NaMgHgSb (F-43m) / DFT (PBEsol) / Hill-averaged shear modulus G_H 25.22 GPa / E_Hill 62.68 GPa / elastic tensor component C11 82.97 GPa / elastic tensor component C12 19.35 GPa / elastic tensor component C44 21.59 GPa
cubic RuY (Pm3̄m, No. 221) / PET-OMAD-S (machine-learned potential) / Hill-averaged shear modulus G_H 37.87 GPa / E_Hill 102.0 GPa / elastic tensor component C11 177.0 GPa / elastic tensor component C12 78.23 GPa / elastic tensor component C44 31.67 GPa / VRH Poisson's ratio 0.347